Simulation summary

Crystal & Symmetry & System & Functional & E$_{vac}$ − E$_{F}$ [eV] \\
\hline
(1 1 0) intermetallic La$_{2}$ZnIn surface & P4/mmm & slab thickness = 8.0 Å & HSE & 3.20 \\